According to HSE06@PBE, Hf2 N8 Si3 Zr1 (P1, triclinic) has a theoretical smallest direct gap of 4.011 eV.
At the PBE level, NbMoO5 (I4mm) shows a volume per atom of 18.5 Å^3/atom.
According to PBE, Ga1 In3 Se2 Te2 (F222, orthorhombic) has a cell length a of 7.032 Å, a length of lattice vector b of 11.65 Å, a unit cell dimension c of 11.76 Å, a density ρ of 5.702 g cm⁻³, a nearest-neighbor distance averaged over all atoms of 2.907 Å and a smallest first-neighbour distance of tellurium of 2.839 Å.
According to PBE, Au1 Pb4 Rh1 (I422, tetragonal) (+1.6% uniaxial strain along [110]) has a volume per atom of 25.2 Å^3/atom.